First-principles data

When La₄BC₅ (P2/m) is calculated with DFT-r2SCAN, the magnetic moment is 0.00 μ_B/atom.